Simulation summary

When a (110)-oriented surface of LuYN2 [#123] (4.7 Å film) is calculated with LDA, the ionization potential (IP) is 3.1 eV. When a (11-20)-oriented surface of BiAgAsI [#156] (4.3 Å film) is calculated with GGA-PBE, the nearest-neighbor distance averaged over all atoms is 2.591 angstrom, the separation of the film's two opposite outermost atomic planes is 3.524 angstrom and the shortest interatomic contact is 2.489 angstrom. We ran GGA-PBEsol on K5Cl3Br2 [#71] and found that its G_VRH is 9.38 GPa and its Young's modulus (Voigt–Reuss–Hill average) is 23.94 GPa. We ran PBE+D3 on a (100)-oriented surface of Al5P3As2 [#44] (5.9 Å film) and found that its ionization potential (IP) is 5.6 eV. When a neutral Mo vacancy in VMoN2 [P-3m1] (36-atom cell, from the pure elements) is calculated with PET-OMat-S (machine-learned potential), the formation enthalpy is 1.5 eV. When the (0001) surface of La2O3 [P-3m1] (5.9 Å film) is calculated with PBE+D3(BJ), the E_surf is 1.1 J m-2. We ran LDA on W2NbS6 [#8] (remark: doubtful: it includes the strain energy of another functional's geometry) and found that its E_form is -1.2 eV/atom. When a (111)-oriented surface of diamond cubic elemental silicon (6.3 Å film, hydrogen-capped) is calculated with GGA-PBE, the surface energy γ relative to the bulk crystal and gas-phase H2 is 0.087 J m-2.